Calculations on Al3 Au1 Rh2 Zr3 [P-62m] with r²SCAN (remark: metallic, and in good metals electrons carry most of the heat) yield a κ_e (Wiedemann–Franz, 300 K) of 24 W/(m K), a bulk-to-shear modulus ratio of 2.19, a speed of longitudinal sound waves of 5.60 km/s, a v_t of 2.98 km/s, a mean acoustic wave velocity of 3.33 km/s, a Debye temperature θ_D of 381 K and a minimum phonon thermal conductivity of 0.95 W/(m K).
Calculations on Mg7 O24 Si8 [C2/m] with r²SCAN yield a Si 3p electron count per atom (filled states) of 0.9, a centroid of the occupied Si 3p PDOS (E_VBM = 0) of -5.29 eV, an O 2p electron count per atom (filled states) of 5.2 and a centroid of the occupied O 2p PDOS (E_VBM = 0) of -3.41 eV.